SrNbO3 (R-3m) | DFT-PBEsol | average DOS within approximately ±0.4 eV of the Fermi level: 0.234 states/eV per atom